Simulation summary

We ran DFT-r2SCAN on NiZnAs (F-43m) and found that its minimum nickel–arsenic bond distance d_min is 2.43 Å and its minimum nickel–zinc bond distance d_min is 2.43 Å.
We ran DFT-r2SCAN on ScAuGa2 (P4/mmm) and found that its minimum gold–gallium bond distance d_min is 2.90 Å and its minimum scandium–gallium bond distance d_min is 2.90 Å.
When Cs3LiU2Te6 (C2/m) is calculated with r²SCAN+rVV10, the minimum uranium–tellurium bond distance d_min is 3.07 Å, the minimum lithium–tellurium bond distance d_min is 3.14 Å and the minimum cesium–tellurium bond distance d_min is 3.76 Å.
When ScPtGaSi (Cmc21) is calculated with DFT-r2SCAN, the minimum platinum–silicon bond distance d_min is 2.47 Å, the minimum gallium–silicon bond distance d_min is 2.50 Å and the minimum scandium–platinum bond distance d_min is 2.79 Å.
We ran r²SCAN+rVV10 on AgBi2Cl8 (P-1) and found that its minimum silver–chlorine bond distance d_min is 2.45 Å and its minimum bismuth–chlorine bond distance d_min is 2.64 Å.
When BaPt2Sb2 (P4/nmm) is calculated with DFT-r2SCAN, the minimum platinum–antimony bond distance d_min is 2.71 Å and the minimum barium–platinum bond distance d_min is 3.53 Å.
We ran r²SCAN+rVV10 on Cs2KSr2Cl7 (I4/mmm) and found that its minimum strontium–chlorine bond distance d_min is 2.80 Å, its minimum cesium–chlorine bond distance d_min is 3.36 Å and its minimum potassium–chlorine bond distance d_min is 3.84 Å.
When Tl2Ba2S3 (C2/m) is calculated with r²SCAN+rVV10, the minimum thallium–sulfur bond distance d_min is 2.85 Å and the minimum barium–sulfur bond distance d_min is 3.09 Å.
We ran DFT-r2SCAN on Sr2PuZrN4 (P2/m) and found that its minimum zirconium–nitrogen bond distance d_min is 2.28 Å, its minimum plutonium–nitrogen bond distance d_min is 2.36 Å and its minimum strontium–nitrogen bond distance d_min is 2.64 Å.
We ran DFT-r2SCAN on KAcCuO3 (C2/m) and found that its minimum copper–oxygen bond distance d_min is 1.92 Å, its minimum actinium–oxygen bond distance d_min is 2.52 Å and its minimum potassium–oxygen bond distance d_min is 2.76 Å.
We ran r²SCAN+rVV10 on La3InS6 (Cmc21) and found that its minimum indium–sulfur bond distance d_min is 2.44 Å and its minimum lanthanum–sulfur bond distance d_min is 2.81 Å.
We ran r²SCAN+U on CuCoAlO4 (P4122) and found that its minimum aluminum–oxygen bond distance d_min is 1.89 Å, its minimum cobalt–oxygen bond distance d_min is 1.90 Å and its minimum copper–oxygen bond distance d_min is 1.94 Å.
When Au7Zn2Ga2 (Imm2) is calculated with DFT-r2SCAN, the minimum gold–gallium bond distance d_min is 2.65 Å and the minimum gold–zinc bond distance d_min is 2.65 Å.
When La3RuAl3Si2 (P-62m) is calculated with DFT-r2SCAN, the minimum ruthenium–aluminum bond distance d_min is 2.74 Å, the minimum aluminum–silicon bond distance d_min is 2.88 Å and the minimum lanthanum–ruthenium bond distance d_min is 2.94 Å.
When BaPt2Al9 (I41/amd) is calculated with DFT-r2SCAN, the minimum platinum–aluminum bond distance d_min is 2.61 Å and the minimum barium–aluminum bond distance d_min is 3.44 Å.
We ran DFT-r2SCAN on Pd2Pt6B (Fm-3m) and found that its minimum platinum–boron bond distance d_min is 2.08 Å and its minimum palladium–platinum bond distance d_min is 2.85 Å.
We ran DFT-r2SCAN on GeO2 (germanium dioxide) (Cc) and found that its minimum germanium–oxygen bond distance d_min is 1.73 Å.
When Cu3FeCmTi3O12 (R-3) is calculated with r²SCAN+U, the minimum titanium–oxygen bond distance d_min is 1.94 Å, the minimum copper–oxygen bond distance d_min is 1.97 Å, the minimum iron–oxygen bond distance d_min is 2.02 Å and the closest curium–oxygen separation is 2.59 Å.
We ran r²SCAN+rVV10 on Rb5PtO2Se (P4/mmm) and found that its minimum platinum–oxygen bond distance d_min is 1.93 Å, its minimum rubidium–oxygen bond distance d_min is 2.69 Å and its minimum rubidium–selenium bond distance d_min is 3.67 Å.
We ran r²SCAN+rVV10 on Cs2KLaCl6 (P21/c) and found that its minimum lanthanum–chlorine bond distance d_min is 2.77 Å, its minimum potassium–chlorine bond distance d_min is 3.01 Å and its minimum cesium–chlorine bond distance d_min is 3.46 Å.
When TaNi12Si3 (P4/mmm) is calculated with DFT-r2SCAN, the minimum nickel–silicon bond distance d_min is 2.42 Å, the shortest Ni–Ni bond length is 2.45 Å and the minimum tantalum–nickel bond distance d_min is 2.49 Å.
When MgNiIr2 (C2/m) is calculated with DFT-r2SCAN, the minimum nickel–iridium bond distance d_min is 2.59 Å and the minimum magnesium–iridium bond distance d_min is 2.66 Å.
When K3PdH3 (P42/mnm) is calculated with DFT-r2SCAN, the minimum palladium–hydrogen bond distance d_min is 1.66 Å and the minimum potassium–hydrogen bond distance d_min is 2.63 Å.
We ran DFT-r2SCAN on CrGePO (P4/nmm) and found that its minimum chromium–oxygen bond distance d_min is 2.07 Å and its minimum germanium–phosphorus bond distance d_min is 2.41 Å.
We ran DFT-r2SCAN on Y2IrCuGa4 (Amm2) and found that its minimum copper–gallium bond distance d_min is 2.55 Å, its shortest Ga–Ga bond length is 2.55 Å, its minimum iridium–gallium bond distance d_min is 2.59 Å, its minimum yttrium–copper bond distance d_min is 2.91 Å and its minimum yttrium–iridium bond distance d_min is 2.91 Å.
We ran r²SCAN+rVV10 on Y4BiSb3 (Pm-3m) and found that its minimum yttrium–bismuth bond distance d_min is 3.11 Å and its minimum yttrium–antimony bond distance d_min is 3.11 Å.
We ran DFT-r2SCAN on CsK5F6 (C2/m) and found that its minimum potassium–fluorine bond distance d_min is 2.57 Å and its minimum cesium–fluorine bond distance d_min is 2.87 Å.
When HfTa2B4 (Immm) is calculated with DFT-r2SCAN, the shortest B–B bond length is 1.83 Å, the minimum tantalum–boron bond distance d_min is 2.39 Å and the minimum hafnium–boron bond distance d_min is 2.47 Å.
When YZrZn17 (R3m) is calculated with DFT-r2SCAN, the shortest Zn–Zn bond length is 2.49 Å, the minimum zirconium–zinc bond distance d_min is 2.94 Å and the minimum yttrium–zinc bond distance d_min is 3.07 Å.
We ran DFT-r2SCAN on HoNi4Cd (F-43m) and found that its shortest Ni–Ni bond length is 2.43 Å, its minimum nickel–cadmium bond distance d_min is 2.87 Å and its minimum holmium–nickel bond distance d_min is 2.88 Å.
We ran DFT-r2SCAN on TiMnFeSn (F-43m) and found that its minimum manganese–tin bond distance d_min is 2.73 Å, its minimum titanium–iron bond distance d_min is 2.73 Å and its minimum titanium–manganese bond distance d_min is 2.73 Å.
When CaCo2SbN (Cmcm) is calculated with DFT-r2SCAN, the minimum cobalt–nitrogen bond distance d_min is 1.73 Å, the minimum cobalt–antimony bond distance d_min is 2.55 Å and the minimum calcium–nitrogen bond distance d_min is 2.63 Å.